Simulation summary

Co1 Ta1(110) (Cmcm, no. 63), 4.2 Å film by HSE06 → DOS within ~0.2 eV of EF 0.573 states/eV per atom
Co1 Ni1 Pt2(11-20) (R-3m, no. 166), 6.7 Å film by vdW-DF-cx → DOS within ~0.2 eV of EF 1.431 states/eV per atom, DOS spin polarization near EF -60.28 %, largest local magnetic moment (spin contribution) 2.043 μ_B
Pd2 Sn1 U2(100) (P4/mbm, no. 127), 11.2 Å film by PBEsol → DOS within ~0.2 eV of EF 2.856 states/eV per atom, DOS spin polarization near EF 75.25 %, largest local magnetic moment (spin contribution) 2.615 μ_B
Ge3 Te4, (001)-oriented slab, about 12 Å thick, with Se for the outermost Te by r2SCAN (remark: doubtful) → DOS within ~0.2 eV of EF 0.368 states/eV per atom
Au1 Y2 Zn1(110) (Fm-3m, no. 225), 7.5 Å film by PBEsol → DOS within ~0.2 eV of EF 0.916 states/eV per atom
Pd1 Zn3(100) (I4/mmm, no. 139), 9.4 Å film by PBEsol (remark: doubtful) → DOS within ~0.2 eV of EF 0.249 states/eV per atom
Ag1 La2 Sr1 (P4mm, no. 99) by HSE03 → DOS within ~0.2 eV of EF 1.166 states/eV per atom
Ge1 Pd1 Ti1 (P-6m2, no. 187) by rMS-RPBEl → DOS within ~0.2 eV of EF 0.477 states/eV per atom, Fermi-surface average of vF 3.897 10⁵ m/s
Au4 Er1 (I4/m, no. 87) by PBEsol+SOC → DOS within ~0.2 eV of EF 1.480 states/eV per atom, largest local magnetic moment (spin contribution) 2.434 μ_B, largest absolute orbital contribution to an atom's magnetic moment 3.279 μ_B
Fe1 Ni3(100) (P4/nmm, no. 129), 3.7 Å film by BLYP → DOS within ~0.2 eV of EF 1.439 states/eV per atom, DOS spin polarization near EF -76.89 %, largest local magnetic moment (spin contribution) 2.920 μ_B
Al1 V3(110) (Fm-3m, no. 225), 4.2 Å film by MS-PBEl → DOS within ~0.2 eV of EF 0.996 states/eV per atom
Mg5Sb (Cmmm), (100) surface, 11.1 Å film by HSE06 → DOS within ~0.2 eV of EF 0.371 states/eV per atom
Cu1 Ge2 Pt1 Sr1(100) (I-4m2, no. 119), 6.4 Å film by HISS (remark: doubtful) → DOS within ~0.2 eV of EF 0.391 states/eV per atom
ordered In0.6Al0.4P(010) (C2/m, no. 12), 5.6 Å film by r2SCAN → DOS within ~0.2 eV of EF 0.444 states/eV per atom
Al12 Ni1(001) (Im-3, no. 204), 11.2 Å film by r2SCAN (remark: doubtful) → DOS within ~0.2 eV of EF 0.375 states/eV per atom
Mo1 Ru1 V1 W1(110) (F-43m, no. 216), 6.5 Å film by r2SCAN → DOS within ~0.2 eV of EF 0.964 states/eV per atom
Mo8 Ti1 (I4/mmm, no. 139) by LDA (VWN) → DOS within ~0.2 eV of EF 0.547 states/eV per atom
Ag1 Cu2 (P3_112, no. 151) by r2SCAN → DOS within ~0.2 eV of EF 0.238 states/eV per atom
Nb2WTiC4 (R3m) by BEEF-vdW → DOS within ~0.2 eV of EF 0.363 states/eV per atom
Fe2 Ir3 Zn1(101) (P4/mmm, no. 123), 7.8 Å film by PBEsol → DOS within ~0.2 eV of EF 1.089 states/eV per atom, DOS spin polarization near EF -7.46 %, largest local magnetic moment (spin contribution) 2.839 μ_B
Ga4 Mn3(10-11) (R-3m, no. 166), 3.5 Å film by r2SCAN (remark: doubtful) → DOS within ~0.2 eV of EF 0.345 states/eV per atom, DOS spin polarization near EF 15.24 %
As1 Sn3 Te2 (C2/m, no. 12) by HISS+SOC → DOS within ~0.2 eV of EF 0.390 states/eV per atom
Nb3V4Sn2 (P-3m1), (11-20) surface, 9.0 Å film by r2SCAN → DOS within ~0.2 eV of EF 1.028 states/eV per atom
Ir1 W1, (110)-oriented slab, about 8 Å thick ({100} on the underlying cubic axes) by HSE06 → DOS within ~0.2 eV of EF 0.621 states/eV per atom